Calculated properties

GGA-PBE gives ZrSi3C2Ge2 (P3m1) (remark: doubtful) an electronic density of states near the Fermi level (within about 0.2 eV) of 0.119 states/eV per atom. DFT-LDA predicts that α-OSn (+1.6% [001] uniaxial strain) has an electronic density of states near the Fermi level (within about 0.2 eV) of 0.057 states/eV per atom, a strain energy per atom of 0.382 meV atom⁻¹ and a σ_uniaxial (tensile > 0) of 0.691 GPa.